Simulation summary

| Compound | Case | Method | Remark | Ta 4f7/2 core-level shift with respect to the substrate line [eV] |
|---|---|---|---|---|
| distorted cubic TaN(100) without adsorbates | surface Ta atom (bonded to 5 N and H, and to C of the adsorbate; 0.7 Å below the adsorbate-free surface's top heavy atom; one of 2 alike) beside intact adsorbed AlMe3, 0.65 nm⁻² coverage | PBEsol ΔSCF on r²SCAN+rVV10 geometries | its lab check passed, but had no case like this; the thin slab distorts; the surface is metastable, as it has a lower form; the slab is probably too thin, so it may be 0.4 eV off | -0.12 |